Compound; System; Theory; Remark; Result
hydroxylated α-cristobalite SiO2(101) (single silanols, 4.9 OH/nm²); "O atom (bonded to C and Al; accepting an H bond from O; one of 2 alike) of intact adsorbed Al(OMe)3, coverage 0.61 per nm²"; r2SCAN on r2SCAN+rVV10 geometries; -; "ground-state q_Bader(O) -1.36 e; atoms-in-molecules (AIM) charge on O with the core vacancy present and its charge counted -0.76 e; number of electrons gained by the adsorbate on core-hole formation from Bader analysis, which overestimates the charge transfer 0.10; initial-state ΔBE(O 1s) range across like atoms (max − min) 0.08 eV"
(-111)-oriented monoclinic HfO2 after surface hydroxylation (2.3 × 10¹⁴ terminal and 2.3 × 10¹⁴ bridging OH groups/cm²); "O atom (in HMoO3; bonded to Mo, and to Hf of the surface; one of 2 alike) of the adsorbed product of the step O-MoO2Cl* + H2O → O-MoO2(OH)* + HCl (earlier: MoO2Cl2 binds at O-H and loses Cl as HCl), coverage 0.76 per nm²"; r2SCAN on r2SCAN+rVV10 geometries; the product may have lower forms; "ground-state q_Bader(O) -1.03 e; atoms-in-molecules (AIM) charge on O with the core vacancy present and its charge counted -0.66 e; number of electrons gained by the adsorbate on core-hole formation from Bader analysis, which overestimates the charge transfer 0.39; initial-state ΔBE(O 1s) range across like atoms (max − min) 0.13 eV"
amorphous Al2O3 with 7.2 F atoms/nm²; "surface O atom (bonded to Al, and to W of the adsorbate; level with the adsorbate-free surface's top heavy atom) beside intact adsorbed WF6, coverage 0.90 per nm²"; r2SCAN on r2SCAN+rVV10 geometries; "one small patch, and a learned potential made the glass; the surface is metastable, as it has a lower form; a bond of the surface opens; less sure, as electrons probably drifted into a level that the hole pulls down"; atoms-in-molecules (AIM) charge on O with the core vacancy present and its charge counted -0.71 e